Computed values

Calculations on a (100) thin film of Li2AgCd (around 11 Å thick, {110} surface in the parent cubic setting, substitutional Mg on the outermost Ag sites) with DFT (PBEsol) yield a work function of 3.74 eV.
Calculations on a neutral P-on-As antisite (site 2 of 5) in In5AlPAs5 (P1) (24-atom cell, from the pure elements) with PET-OMat-S+D3(BJ) (machine-learned potential) yield a defect formation energy of -0.06 eV.